tetragonal Cu$_{2}$GeMgTe$_{4}$ (space group #121), temperature: 900, bands: hse06, carriers: holes, doping: 19 by perturbation theory (r2SCAN) -> electronic relative permittivity ε$_{el}$ provided to AMSET 12.6